First-principles data

When Y3Mn2Co7 (R-3m) is calculated with r2SCAN meta-GGA, the intraband plasma frequency is 2.87 eV, the vF,rms is 2.85 ×10⁵ m/s, the interconnect figure of merit ρλ is 20.4 ×10⁻¹⁶ Ω m², the lowest Drude plasma frequency is 2.50 eV, the maximum plasma energy ħω_p is 3.04 eV and the ρλ product along the best axis is 18.6 ×10⁻¹⁶ Ω m².

When Pd4Pt3Cu2 (C2/m) is calculated with r2SCAN meta-GGA, the intraband plasma frequency is 4.71 eV, the vF,rms is 3.04 ×10⁵ m/s, the interconnect figure of merit ρλ is 7.95 ×10⁻¹⁶ Ω m², the lowest Drude plasma frequency is 3.46 eV, the maximum plasma energy ħω_p is 5.85 eV and the ρλ product along the best axis is 5.66 ×10⁻¹⁶ Ω m².

We ran r2SCAN meta-GGA on FeCoRh4 (P4/mmm) and found that its intraband plasma frequency is 3.68 eV, its vF,rms is 2.44 ×10⁵ m/s, its interconnect figure of merit ρλ is 10.1 ×10⁻¹⁶ Ω m², its lowest Drude plasma frequency is 2.07 eV, its maximum plasma energy ħω_p is 4.26 eV and its ρλ product along the best axis is 7.73 ×10⁻¹⁶ Ω m².

When Ga3Al5 (Cmmm) is calculated with r2SCAN meta-GGA, the intraband plasma frequency is 11.51 eV, the vF,rms is 15.0 ×10⁵ m/s, the interconnect figure of merit ρλ is 5.80 ×10⁻¹⁶ Ω m², the lowest Drude plasma frequency is 11.43 eV, the maximum plasma energy ħω_p is 11.64 eV and the ρλ product along the best axis is 5.72 ×10⁻¹⁶ Ω m².

When Y5IrAu4 (P4/mmm) is calculated with r2SCAN meta-GGA, the intraband plasma frequency is 4.89 eV, the vF,rms is 6.04 ×10⁵ m/s, the interconnect figure of merit ρλ is 13.1 ×10⁻¹⁶ Ω m², the lowest Drude plasma frequency is 4.11 eV, the maximum plasma energy ħω_p is 5.24 eV and the ρλ product along the best axis is 11.2 ×10⁻¹⁶ Ω m².

We ran r2SCAN meta-GGA on CaCo2P2 (I4/mmm) and found that its intraband plasma frequency is 4.40 eV, its vF,rms is 4.82 ×10⁵ m/s, its interconnect figure of merit ρλ is 12.9 ×10⁻¹⁶ Ω m², its lowest Drude plasma frequency is 4.14 eV, its maximum plasma energy ħω_p is 4.89 eV and its ρλ product along the best axis is 11.0 ×10⁻¹⁶ Ω m².

We ran r2SCAN meta-GGA on MgTiCu4Zn2 (P4/mmm) and found that its intraband plasma frequency is 4.42 eV, its vF,rms is 4.87 ×10⁵ m/s, its interconnect figure of merit ρλ is 13.8 ×10⁻¹⁶ Ω m², its lowest Drude plasma frequency is 4.17 eV, its maximum plasma energy ħω_p is 4.53 eV and its ρλ product along the best axis is 13.4 ×10⁻¹⁶ Ω m².

When VWMo4 (Cmmm) is calculated with r2SCAN meta-GGA, the intraband plasma frequency is 7.03 eV, the vF,rms is 7.89 ×10⁵ m/s, the interconnect figure of merit ρλ is 8.35 ×10⁻¹⁶ Ω m², the lowest Drude plasma frequency is 6.82 eV, the maximum plasma energy ħω_p is 7.24 eV and the ρλ product along the best axis is 8.08 ×10⁻¹⁶ Ω m².

We ran r2SCAN meta-GGA on La2Rh2Ir5 (R-3m) and found that its intraband plasma frequency is 3.26 eV, its vF,rms is 3.01 ×10⁵ m/s, its interconnect figure of merit ρλ is 15.2 ×10⁻¹⁶ Ω m², its lowest Drude plasma frequency is 2.45 eV, its maximum plasma energy ħω_p is 3.59 eV and its ρλ product along the best axis is 12.9 ×10⁻¹⁶ Ω m².

We ran r2SCAN meta-GGA on ZrBeCd (Cmcm) and found that its intraband plasma frequency is 3.26 eV, its vF,rms is 4.45 ×10⁵ m/s, its interconnect figure of merit ρλ is 21.7 ×10⁻¹⁶ Ω m², its lowest Drude plasma frequency is 1.87 eV, its maximum plasma energy ħω_p is 4.01 eV and its ρλ product along the best axis is 13.9 ×10⁻¹⁶ Ω m².

When TiCrMn (Imma) is calculated with r2SCAN meta-GGA, the intraband plasma frequency is 3.73 eV, the vF,rms is 3.60 ×10⁵ m/s, the interconnect figure of merit ρλ is 13.6 ×10⁻¹⁶ Ω m², the lowest Drude plasma frequency is 3.41 eV, the maximum plasma energy ħω_p is 4.24 eV and the ρλ product along the best axis is 10.6 ×10⁻¹⁶ Ω m².

We ran r2SCAN+rVV10 on La3Se2S (I4/mmm) and found that its intraband plasma frequency is 5.01 eV, its vF,rms is 6.50 ×10⁵ m/s, its interconnect figure of merit ρλ is 14.0 ×10⁻¹⁶ Ω m², its lowest Drude plasma frequency is 4.71 eV, its maximum plasma energy ħω_p is 5.15 eV and its ρλ product along the best axis is 13.0 ×10⁻¹⁶ Ω m².

We ran r2SCAN meta-GGA on AlB2-type CaSi2 (P6/mmm) and found that its intraband plasma frequency is 6.20 eV, its vF,rms is 7.68 ×10⁵ m/s, its interconnect figure of merit ρλ is 10.4 ×10⁻¹⁶ Ω m², its lowest Drude plasma frequency is 3.67 eV, its maximum plasma energy ħω_p is 7.14 eV and its ρλ product along the best axis is 7.96 ×10⁻¹⁶ Ω m².

We ran r2SCAN meta-GGA on ZrTiSi2 (P21/m) and found that its intraband plasma frequency is 2.56 eV, its vF,rms is 4.16 ×10⁵ m/s, its interconnect figure of merit ρλ is 32.3 ×10⁻¹⁶ Ω m², its lowest Drude plasma frequency is 2.52 eV, its maximum plasma energy ħω_p is 2.58 eV and its ρλ product along the best axis is 30.6 ×10⁻¹⁶ Ω m².

When Ni3Ga2 (R-3m) is calculated with r2SCAN meta-GGA, the intraband plasma frequency is 4.96 eV, the vF,rms is 5.55 ×10⁵ m/s, the interconnect figure of merit ρλ is 11.6 ×10⁻¹⁶ Ω m², the lowest Drude plasma frequency is 3.96 eV, the maximum plasma energy ħω_p is 5.39 eV and the ρλ product along the best axis is 10.0 ×10⁻¹⁶ Ω m².

When BaCu2Ga2 (I4/mmm) is calculated with r2SCAN meta-GGA, the intraband plasma frequency is 4.87 eV, the vF,rms is 6.89 ×10⁵ m/s, the interconnect figure of merit ρλ is 15.4 ×10⁻¹⁶ Ω m², the lowest Drude plasma frequency is 4.05 eV, the maximum plasma energy ħω_p is 5.23 eV and the ρλ product along the best axis is 13.2 ×10⁻¹⁶ Ω m².

We ran r2SCAN meta-GGA on Rh2ZnIn (Fm-3m) and found that its intraband plasma frequency is 5.67 eV, its vF,rms is 7.63 ×10⁵ m/s and its interconnect figure of merit ρλ is 12.7 ×10⁻¹⁶ Ω m².

When Mo2RuB2 (Pnnm) is calculated with r2SCAN meta-GGA, the intraband plasma frequency is 3.55 eV, the vF,rms is 2.83 ×10⁵ m/s, the interconnect figure of merit ρλ is 12.4 ×10⁻¹⁶ Ω m², the lowest Drude plasma frequency is 2.86 eV, the maximum plasma energy ħω_p is 4.08 eV and the ρλ product along the best axis is 8.92 ×10⁻¹⁶ Ω m².

When Ag7MgF12 (R-3) is calculated with r2SCAN meta-GGA, the intraband plasma frequency is 0.76 eV, the vF,rms is 1.19 ×10⁵ m/s, the interconnect figure of merit ρλ is 107 ×10⁻¹⁶ Ω m², the lowest Drude plasma frequency is 0.73 eV, the maximum plasma energy ħω_p is 0.78 eV and the ρλ product along the best axis is 105 ×10⁻¹⁶ Ω m².

When TaNi2Sb2 (Pnma) is calculated with r2SCAN+rVV10, the intraband plasma frequency is 4.00 eV, the vF,rms is 4.91 ×10⁵ m/s, the interconnect figure of merit ρλ is 16.2 ×10⁻¹⁶ Ω m², the lowest Drude plasma frequency is 1.03 eV, the maximum plasma energy ħω_p is 6.22 eV and the ρλ product along the best axis is 7.03 ×10⁻¹⁶ Ω m².

When Sr3Pt8Ga (R3m) is calculated with r2SCAN meta-GGA, the intraband plasma frequency is 3.59 eV, the vF,rms is 5.22 ×10⁵ m/s, the interconnect figure of merit ρλ is 21.0 ×10⁻¹⁶ Ω m², the lowest Drude plasma frequency is 3.37 eV, the maximum plasma energy ħω_p is 3.69 eV and the ρλ product along the best axis is 19.4 ×10⁻¹⁶ Ω m².

When CsTe2O6 (Fd-3m) is calculated with r2SCAN meta-GGA, the intraband plasma frequency is 1.45 eV, the vF,rms is 6.24 ×10⁵ m/s and the interconnect figure of merit ρλ is 155 ×10⁻¹⁶ Ω m².

When YZr2Si2 (P4/mbm) is calculated with r2SCAN meta-GGA, the intraband plasma frequency is 2.97 eV, the vF,rms is 2.81 ×10⁵ m/s, the interconnect figure of merit ρλ is 16.6 ×10⁻¹⁶ Ω m², the lowest Drude plasma frequency is 2.88 eV, the maximum plasma energy ħω_p is 3.14 eV and the ρλ product along the best axis is 15.4 ×10⁻¹⁶ Ω m².

When La2RhSe (Cmcm) is calculated with r2SCAN+rVV10, the intraband plasma frequency is 3.43 eV, the vF,rms is 3.93 ×10⁵ m/s, the interconnect figure of merit ρλ is 18.7 ×10⁻¹⁶ Ω m², the lowest Drude plasma frequency is 1.27 eV, the maximum plasma energy ħω_p is 4.25 eV and the ρλ product along the best axis is 12.8 ×10⁻¹⁶ Ω m².